Calculated properties

1. free pair of neutral beryllium and silicon atoms, lowest-energy electronic solution found, vs. two non-interacting atoms: scalar-relativistic r2SCAN (remark: not checked against measurements) energy relative to the separated atoms at R = 1.2 Å 10.91 eV, energy relative to the separated atoms at R = 1.3 Å 7.136 eV, energy relative to the separated atoms at R = 1.4 Å 4.392 eV, energy relative to the separated atoms at R = 1.5 Å 2.159 eV, energy relative to the separated atoms at R = 1.6 Å 0.534 eV, energy relative to the separated atoms at R = 1.8 Å -1.221 eV
2. anatase TiO<sub>2</sub> with 1 Ti replaced by Sn in a supercell of 8 formula units, (001) film at +2% biaxial strain, space group P2, the ideal anatase cell's axes a ≤ b, single domain at 0 K and fixed strain: GGA-PBEsol (remark: the same calculation in r2SCAN+rVV10 missed its lab check; functionals disagree on whether it's polar; the cell is polar, so this may be a frozen ferroelectric's response) Tr(ε<sub>static</sub>)/3 91.0, out-of-plane static dielectric constant 29.5, static dielectric constant ε<sub>0</sub> in the a direction 122, static relative permittivity along the b axis 122, ε<sub>c</sub>(0) 29.6
3. gaseous MoFCl, name: chlorofluoromolybdenum: ωB97M-V//ωB97X-D3(BJ) Mo 4d character of the vertically ionized orbital 48 %, Mo 5s character of the vertically ionized orbital 36 %, Cl 3p character of the vertically ionized orbital 6 %, F 2p character of the vertically ionized orbital 5 %, fraction of the vertically ionized orbital outside the occupied free-atom shells 6 %, hole-orbital RMS radius (vertical ionisation) 1.6 Å
4. free-standing ZrO<sub>2</sub> slab (parent phase: tetragonal P42/nmc, orientation: (100), cation layers: 8), top and bottom surfaces each with 1 O swapped for as many NH per 37 Å², Miller indices of the 3.6 × 3.6 × 5.2 Å cell: r2SCAN on r2SCAN+rVV10 geometries (remark: not checked against measurements; it may have no barrier to the lower form; sensitive to the arrangement of H; only metastable) magnitude of the vacuum potential step across the slab 0.00 eV
5. gas-phase reaction Hf(CF3)(NMe2)3 → Hf(CF3)(NMe2)2 + NMe2: PBE0-D3(BJ) (remark: not checked against measurements; a species has a lower, rearranged form) DH_298 (bond dissociation enthalpy) 402.0 kJ mol⁻¹, reaction entropy change at 298 K, 1 bar 207 J/(mol K)
6. iridium monosilicide (#62), randomly placed Ir atoms on Si sites, 6% of Si sites, equivalent to 3.0 per 100 total lattice sites, no thermal vibrations, isotropic average: LDA + Kubo-Greenwood on PBEsol geometries (remark: not checked against measurements; part may come from the host's own distortion; a cell changed shape, which a film might not allow) residual (zero-temperature) resistivity 165 μΩ·cm, ρ<sub>res</sub>/c (c = defect concentration) 55 μΩ cm per % of sites
7. OH-covered Cu<sub>2</sub>O(100) (5.6 bridging OH per nm²), a model for native Cu oxide, reaction Hf(OtBu)4 → Hf(OtBu)3* + OtBu* (with further changes of bonds; Hf(OtBu)4 = tetrakis(tert-butoxo)hafnium), at a gas pressure of 10 Pa, in a 1.43 nm² simulation cell: transition-state theory on rev-vdW-DF2//r2SCAN+rVV10 (remark: this method missed its lab check on sticking probabilities; crowded by its periodic images; includes a rearrangement of the surface; other bonds change too; the product can fall back, so it assumes a further step that takes 1 s; with estimated vibrations) log₁₀ of the net reaction rate per surface site (s⁻¹) at 150 °C, side reactions ignored -7.5, log₁₀ of the net reaction rate per surface site (s⁻¹) at 250 °C, side reactions ignored -9.7, log₁₀ of the net reaction rate per surface site (s⁻¹) at 350 °C, side reactions ignored -11.2, log₁₀ of the net reaction rate per surface site (s⁻¹) at 450 °C, side reactions ignored -12.3
8. the gas-phase reaction BMe2(OH) → BMe(OH) + Me: a collision-limit estimate on ωB97M-V//PBE0-D3(BJ) (remark: not checked against measurements) log10 of an upper bound on the high-pressure rate constant in s⁻¹ at 200 °C -29.9, log10 of an upper bound on the high-pressure rate constant in s⁻¹ at 300 °C -21.5, log10 of an upper bound on the high-pressure rate constant in s⁻¹ at 400 °C -15.5
9. CoSi2 (Fm-3m), interstitial Fe: r²SCAN relaxation volume in a 192-site supercell 2.7 Å³, nearest defect atom–Si distance 2.39 Å, net atomic charge of the Fe defect atom from Bader analysis -0.09 e
10. amorphous In-Zn mixed oxide with a molar In-to-Zn ratio of 1:2, O atom (bonded to 1 In and 2 Zn; to 2 In and 2 Zn without the defect; 2.56 Å from the defect) at an O vacancy holding two H (charge 0; as two H on metals; the missing O was bonded to 4 In; nearest metals In at 2.3 Å, In at 2.6 Å, In at 2.6 Å, In at 2.8 Å and Zn at 3.0 Å): r²SCAN (remark: such values missed their lab check; a learned potential made the glass) ¹⁷O quadrupole coupling constant (C_Q) 4.44 MHz, electric-field-gradient (EFG) asymmetry η 0.85
11. CH<sub>3</sub>I on the silicon-terminated (021) surface of C49-phase TiSi<sub>2</sub> (lattice parameters a < c < b): optB88-vdW//rev-vdW-DF2 (remark: the same calculation in rev-vdW-DF2 missed its lab check) adsorbate binding energy (negative = attractive) -0.56 eV, formation energy referenced to gas-phase CH<sub>4</sub>, HI and H<sub>2</sub> 0.07 eV
12. gas-phase reaction HfCp2Me2 + NH3 → HfCp2Me(NH2) + CH4: CCSD(T)//PBE0-D3(BJ) (remark: not checked against measurements) enthalpy of reaction at 298 K -111.5 kJ mol⁻¹
13. bare Ir(111) slab, surface Ir atom (bonded to 9 Ir, and to N of the adsorbate; 0.1 Å above the adsorbate-free surface's top heavy atom; one of 3 alike) beside intact adsorbed NH, adsorbate coverage of 0.98 per nm²: PBEsol ΔSCF on r2SCAN+rVV10 geometries Fermi-referenced Ir 4f7/2 XPS binding energy calibrated to a single measured peak 60.61 eV, Ir 4f7/2 binding energy shift relative to the substrate peak -0.20 eV
14. an extra Ir atom in fluorosilicate glass (SiOF) with 7% F, charge +2, Fermi level at mid-gap, mean over cells' lowest sites: HSE06 on r2SCAN geometries (remark: not checked against measurements; the glass is a bond-switching model) solution energy (atomic Ir reference) 0.55 eV
15. reaction cyclo[CCCHCHCH]* → CHCHCHCC* on Al-terminated θ-CuAl2(001): optB88-vdW//rev-vdW-DF2 (remark: the same calculation in rev-vdW-DF2 missed its lab check; the surface itself rearranges) E<sub>TS</sub> − E<sub>IS</sub>, with the adsorbed reactant as initial state 1.60 eV
16. hafnium disilicide (#63), 0.2 at% Si above stoichiometry: RPBE + dilute-defect thermodynamics (remark: the same calculation in r2SCAN missed its lab check on diffusion in compounds) sum of effective vacancy formation and migration energies for Si vacancy diffusion along b at 300 °C 2.48 eV, apparent b-axis diffusion activation energy at 300 °C, Hf antisite–vacancy complex mechanism, formation plus migration 6.78 eV, sum of effective formation and migration energies for Si interstitial diffusion along b at 300 °C 4.26 eV